| compound | system | theory | remark | E_TS − E(separately adsorbed products) [eV] |
|---|---|---|---|---|
| decomposition Mo((CH3)3CN)2(N(CH3)2)2(a) → Mo((CH3)3CN)2(CH3NCH2)(N(CH3)2)(a) + H(a) on pre-covered Mo(110), 4.6 CN nm⁻² | cell cross-section 1.75 nm^2 | r2SCAN+rVV10//rev-vdW-DF2 | the same calculation in rev-vdW-DF2 missed its lab check on clean surfaces' barriers; the layer rearranges into a higher form than its reference, and a lower one may exist; the surface itself rearranges | 1.22 |